Computed values

- Pt3ZnSO5 in Pm: PBE average distance d<sub>avg</sub> from O to the 3 nearest atoms 2.098 angstrom, average distance d<sub>avg</sub> from S to the 3 nearest atoms 2.225 angstrom